formula	symmetry	theory	p-type doping limit above the valence-band top [eV]	n-type doping limit below the conduction-band bottom [eV]
InSbO4	P2/c	the study of doping limits (r2SCAN, against HSE06's band edges)	1.95	-1.25